First-principles data

According to harmonic transition-state theory on optB88-vdW//rev-vdW-DF2, the surface reaction RhCl3* + AlCl2* ⟶ AlCl3* + RhCl2* on the Al/Rh-terminated RhAl(110) slab (remark: the same calculation in rev-vdW-DF2 missed its lab check on barriers; the path may rise further; only an estimate, as no saddle converged) has a common logarithm of the rate constant of the forward reaction in s⁻¹ per site, at 200 °C and unit coverages of 8.1, a common logarithm of the rate constant of the forward reaction in s⁻¹ per site, at 300 °C and unit coverages of 8.8, a common logarithm of the rate constant of the forward reaction in s⁻¹ per site, at 400 °C and unit coverages of 9.3 and a 300 °C reverse rate constant per site at unit coverages, log10(k/s⁻¹) of 2.5.